| Formula | Case | Method | Remark | Bader charge on the attacked Ga atom [e] | QTAIM charge of the leaving O atom [e] |
|---|---|---|---|---|---|
| amorphous Ga2O3 | reaction Ga-O + HCl → Ga-Cl + H-O of one molecule with one Ga-O bond, at one 1.79 Å bond picked for a low transition state and for a low product, with the attacked Ga bonded to 4 O, and the leaving O to 2 Ga at an angle of 103° to the bond, before the molecule comes | r²SCAN+rVV10 | a learned potential made the glass | 1.90 | -1.23 |